Calculated properties

* Na solute at the Σ9(114)[1-10] STGB in bcc Mo, solute swapped for a Mo atom 2.1 Å from the plane of the boundary, one per 0.84 nm² of boundary area: DFT-r2SCAN (remark: this method missed its lab check) impurity segregation energy with respect to the substitutional position in bulk Mo (negative = attractive) -0.73 eV